Computed values

DFT (r2SCAN) run on Ni3Pt4Ta2, thin (001)-oriented layer, ca. 8 Å thick, in the ordered crystal's own setting, outermost Ni sites occupied by Cu finished: WF = 4.94 eV